Task: estimate the HSE06 result for a neutral antimony monovacancy in Pd$_3$Sb$_2$S$_2$ (I2$_1$3) (cell size N$_{atoms}$ = 28).
Answer: mean density of states in a window of roughly ±0.4 eV centred on E$_F$ 0.230 states/eV per atom

Q: What does r²SCAN+SOC give for a neutral copper antisite on the gold site in ZrAuCu$_4$ (F-43m) (cell size N$_{atoms}$ = 24)?
A: The mean density of states in a window of roughly ±0.4 eV centred on E$_F$ is 0.432 states/eV per atom.

Task: estimate the PBEsol result for the neutral carbon interstitial in Pd$_{13}$Cu$_3$ (Amm2) (cell size N$_{atoms}$ = 32).
Answer: mean density of states in a window of roughly ±0.4 eV centred on E$_F$ 1.178 states/eV per atom

Q: What does rMS-RPBEl give for TiGaO$_3$ (R3c)?
A: The mean density of states in a window of roughly ±0.4 eV centred on E$_F$ is 0.543 states/eV per atom, the spin polarization around the Fermi energy is 99.20 % and the largest atomic spin magnetic moment is 0.904 μ_B.

Task: estimate the r²SCAN result for TiVPt$_3$Si$_5$ (P3m1).
Answer: mean density of states in a window of roughly ±0.4 eV centred on E$_F$ 0.531 states/eV per atom

Q: What does HSE06 give for a neutral gold monovacancy in AuInSn (P6$_3$mc) (cell size N$_{atoms}$ = 24)?
A: The mean density of states in a window of roughly ±0.4 eV centred on E$_F$ is 0.367 states/eV per atom.

Task: estimate the HSEsol result for a neutral Ce vacancy in CeNi2P2 (I4/mmm) (25-atom cell) (remark: doubtful: the average over energy may be far from the value at the Fermi level itself, and can even change the other way).
Answer: mean density of states in a window of roughly ±0.4 eV centred on E$_F$ 0.390 states/eV per atom

Task: estimate the r²SCAN+rVV10 result for WMoRu$_5$Co (Amm2).
Answer: mean density of states in a window of roughly ±0.4 eV centred on E$_F$ 0.868 states/eV per atom

Task: estimate the r²SCAN result for antimony substituting for germanium in BaAuGe (P2$_1$3) (substituted fraction x = 1/8).
Answer: mean density of states in a window of roughly ±0.4 eV centred on E$_F$ 0.445 states/eV per atom

Q: What does r²SCAN give for tin substituting for indium in Np$_2$Pd$_2$In (P4/mbm) (substituted fraction x = 1/6) (remark: not the ground state; doubtful: the cells may be in different spin or electronic states, so their differences needn't come from the stated change)?
A: The mean density of states in a window of roughly ±0.4 eV centred on E$_F$ is 0.867 states/eV per atom, the spin polarization around the Fermi energy is 40.15 % and the total spin moment m$_s$ of the cell is 47.09 μ_B.

Q: What does HSE06 give for HfZr3CN3 (Pm-3m)?
A: The mean density of states in a window of roughly ±0.4 eV centred on E$_F$ is 0.260 states/eV per atom.

Task: estimate the HSE06 result for CdSn$_2$Se$_2$S (I4/mmm).
Answer: mean density of states in a window of roughly ±0.4 eV centred on E$_F$ 0.047 states/eV per atom

Q: What does rMS-RPBEl give for the neutral tin self-interstitial in Zr$_3$SnTe$_8$ (P6$_3$mc) (cell size N$_{atoms}$ = 24)?
A: The mean density of states in a window of roughly ±0.4 eV centred on E$_F$ is 0.321 states/eV per atom.

Q: What does GAM give for nickel substituting for cobalt (next to 2 Ge and 2 P) in Ca$_2$Co$_4$Ge$_3$P (P4mm) (12.5% Ni-doped)?
A: The mean density of states in a window of roughly ±0.4 eV centred on E$_F$ is 0.601 states/eV per atom, the spin polarization around the Fermi energy is -0.80 %, the total spin moment m$_s$ of the cell is 2.21 μ_B and the largest atomic spin magnetic moment is 0.747 μ_B.

Task: estimate the BLYP result for Au$_6$GeBi$_2$ (P-3).
Answer: mean density of states in a window of roughly ±0.4 eV centred on E$_F$ 0.318 states/eV per atom

Q: What does LDA give for In2Te (Cmcm)?
A: The mean density of states in a window of roughly ±0.4 eV centred on E$_F$ is 0.330 states/eV per atom.

Q: What does r²SCAN give for gold substituting for nickel (next to 4 Co, 4 Fe and 4 Ni) in MnFeCo$_2$Ni$_4$ (P4mm) (substituted fraction x = 1/16)?
A: The mean density of states in a window of roughly ±0.4 eV centred on E$_F$ is 0.697 states/eV per atom, the spin polarization around the Fermi energy is -54.14 %, the total spin moment m$_s$ of the cell is 49.98 μ_B and the largest atomic spin magnetic moment is 3.579 μ_B.

Q: What does r²SCAN+D3(BJ)-ATM give for ordered Ge$_{0.5}$Si$_{4.5}$C (Pmm2)?
A: The mean density of states in a window of roughly ±0.4 eV centred on E$_F$ is 0.043 states/eV per atom.

Task: estimate the optB88-vdW result for a neutral Ga-on-Pt antisite (next to 3 Ca, 2 Ga and 4 Sn) in Ca2Pt2GaSn3 (Cm) (32-atom cell).
Answer: mean density of states in a window of roughly ±0.4 eV centred on E$_F$ 0.334 states/eV per atom

Q: What does LDA give for a neutral nickel monovacancy (site 1 of 3) in trinickel silicide (I4/mmm) (cell size N$_{atoms}$ = 32)?
A: The mean density of states in a window of roughly ±0.4 eV centred on E$_F$ is 0.917 states/eV per atom.

Task: estimate the r²SCAN+rVV10 result for PtNi$_2$Ag$_3$O$_6$ (C2/m).
Answer: mean density of states in a window of roughly ±0.4 eV centred on E$_F$ 0.328 states/eV per atom, spin polarization around the Fermi energy 89.15 % and largest atomic spin magnetic moment 1.373 μ_B

Task: estimate the PBEsol result for copper substituting for palladium (site 2 of 3) in Ba$_2$Pd$_4$As$_3$Bi (C222) (substituted fraction x = 1/12).
Answer: mean density of states in a window of roughly ±0.4 eV centred on E$_F$ 0.512 states/eV per atom

Q: What does PBEsol give for Sc$_6$CrTe$_2$ (P-62m)?
A: The mean density of states in a window of roughly ±0.4 eV centred on E$_F$ is 0.805 states/eV per atom.

Q: What does r²SCAN give for Ta substituting for Y (14-fold site) in Y6PtIn2 (P-62m) (1 in 18)?
A: The mean density of states in a window of roughly ±0.4 eV centred on E$_F$ is 1.129 states/eV per atom.

Q: What does r²SCAN give for a neutral Al vacancy (next to 2 Al, 2 As and 4 P) in Al2PAs (C2/m) (32-atom cell) (remark: doubtful)?
A: The mean density of states in a window of roughly ±0.4 eV centred on E$_F$ is 0.314 states/eV per atom.

Task: estimate the r²SCAN result for TiTaCN (R3m).
Answer: mean density of states in a window of roughly ±0.4 eV centred on E$_F$ 0.320 states/eV per atom

Q: What does HSEsol give for Cu$_2$Al$_3$ (P-3m1)?
A: The mean density of states in a window of roughly ±0.4 eV centred on E$_F$ is 0.207 states/eV per atom.

Task: estimate the r²SCAN result for manganese substituting for chromium (site 2 of 3) in Cr$_3$WMo$_2$C$_6$ (P3m1) (16.7% Mn-doped).
Answer: mean density of states in a window of roughly ±0.4 eV centred on E$_F$ 0.324 states/eV per atom

Q: What does HSEsol give for IrSn2 (Fm-3m)?
A: The mean density of states in a window of roughly ±0.4 eV centred on E$_F$ is 0.364 states/eV per atom.

Q: What does r²SCAN+rVV10 give for Ti$_2$WMoC$_3$ (P1)?
A: The mean density of states in a window of roughly ±0.4 eV centred on E$_F$ is 0.347 states/eV per atom.

Q: What does PBEsol give for zirconium substituting for hafnium (site 1 of 2) in Hf$_4$C$_2$AsTe (P-6m2) (substituted fraction x = 1/16)?
A: The mean density of states in a window of roughly ±0.4 eV centred on E$_F$ is 0.332 states/eV per atom.

Q: What does SOGGA11 give for Sn substituting for Al (site 1 of 3) in Ca2IrPt3Al4 (C222) (1 in 12)?
A: The mean density of states in a window of roughly ±0.4 eV centred on E$_F$ is 0.406 states/eV per atom.